Simulation summary

monoclinic gallia, nearest-neighbor Be(Ga)–In(Ga) pair, charge -1, on the Ga site with 4 O at 1.84 to 1.87 Å and the Ga site with 6 O at 1.94 to 2.07 Å, atom: Be with 4 O at 1.65 to 1.80 Å, part of the defect by HSE06 ΔSCF on r²SCAN geometries (remark: such values missed their lab check, which had only other elements) => Be 1s core-level binding energy shift relative to substitutional Be on the Ga site in charge state -1 -0.07 eV
cubic boron nitride, nearest-neighbor Be(B)–Si(B) pair, charge 0, atom: Be with 4 N at 1.62 to 1.66 Å, part of the defect by PBEsol ΔSCF on r²SCAN geometries (remark: such values missed their lab check, which had only other elements) => Be 1s core-level binding energy shift relative to substitutional Be on the B site in charge state -1 0.87 eV